Calculated properties

At the rev-vdW-DF2 level, (CH3)3CNH2 on NH-precovered Ru(0001) (7.9 NH/nm²) (simulation cell of 1.02 nm² in the surface plane) (remark: the layer rearranges into a higher form than its reference, and a lower one may exist) shows a shortest bond from adsorbate N to surface Ru of 2.26 Å, a longest C-C bond length within the adsorbate of 1.54 Å and a C-N bond length within the adsorbate of 1.50 Å.